Computed values

Q: What does r²SCAN give for Re at the Σ9 (114)[1-10] symmetric tilt grain boundary in bcc W (substituting for W 2.1 Å from the boundary plane, one solute atom per 0.85 nm²) (remark: this method missed its lab check)?
A: The segregation energy ΔE$_{seg}$ from a bulk W substitutional site (negative if bound) is -0.28 eV.